Computed values

According to GGA-PBEsol, the point defect Ge_In in InSSc₃ in R3̄m (1/7 substitution) has a density of electronic states g(E) within roughly 0.4 eV on either side of the Fermi level of 0.748 states/eV per atom.
At the HSEsol+SOC level, the (110) surface of MgTaRh2 in P4/mmm (10.7 Å film) shows a calculated bandgap of 0.00 eV.
At the GGA-PBEsol level, the neutral point defect v_Ge (site 2 of 2) in Ge₂HfO₆Ti in R3m (40-atom simulation cell, with respect to the elemental phases) shows a defect formation energy of 1.58 eV.
According to LDA, an Ir₃Y₂Zr(101̄0) slab in P6₃/mmc (4.9 Å slab) has a density of electronic states g(E) within roughly 0.2 eV on either side of the Fermi level of 1.052 states/eV per atom.
According to MS0, the neutral point defect v_Au in AlAuNb in P6₃/mmc (36-atom simulation cell, with respect to the elemental phases) (remark: doubtful: it includes the strain energy of another functional's geometry) has a defect formation energy of 2.78 eV.
According to r²SCAN, Ac2O2BrCl in P4mm has a highest zone-center phonon frequency of the computed cell of 492.4 cm^-1 and an enthalpy of mixing ΔH_mix from the P4/nmm end members AcOBr and AcOCl of 4.990 meV per atom.
According to r²SCAN, Cr substituting for Fe (site 3 of 3) in ScFe12 in I4/mmm (1 in 24) (remark: doubtful) has a density of electronic states g(E) within roughly 0.4 eV on either side of the Fermi level of 0.590 states/eV per atom, a spin polarization ratio near the Fermi energy of -27.14 %, a total magnetic moment per cell of 51.32 Bohr magnetons and a maximum local spin moment of 2.880 Bohr magnetons.
According to HSE, Ca₂Mn₂NP₂ in C2/m has a calculated bandgap of 0.00 eV.
At the MS-B86bl level, a Pd₅Zn(101̄0) slab in P6̄2m (8.2 Å slab) shows a vacuum work function of 4.41 eV.
At the r2SCAN+D3(BJ) level, the point defect Cl_O (next to 1 Ge and 1 Si) in GeN₂OSi in Pc (1/8 substitution) shows a total magnetic moment per cell of 1 Bohr magnetons and a maximum local spin moment of 0.131 Bohr magnetons.
At the GGA-PBEsol level, AgAu₃ in P6₃/mmc shows a density of electronic states g(E) within roughly 0.2 eV on either side of the Fermi level of 0.325 states/eV per atom.
At the rVV10 level, the point defect Hf_Zr in Ge₂TaV₂Zr in P4mm (1/4 substitution) (remark: doubtful: it includes the strain energy of another functional's geometry) shows an energy of substitution of 0.19 eV.
According to LDA, the point defect Cl_O (next to 1 Cu) in Ba₂CuO₃ in Immm (1/15 substitution) has a density of electronic states g(E) within roughly 0.4 eV on either side of the Fermi level of 0.172 states/eV per atom.
According to WC, a neutral Si-on-Ni antisite in SrNi2Si in Pmmn (32-atom cell, from the pure elements) (remark: doubtful: it includes the strain energy of another functional's geometry) has a defect formation energy of 0.15 eV.
At the HSE level, SrAsO3 in C2/m shows an atomic volume of 12.1 Å^3/atom.
According to SG4, CaPtCuGa2 in P4/nmm has a density of electronic states g(E) within roughly 0.2 eV on either side of the Fermi level of 0.408 states/eV per atom.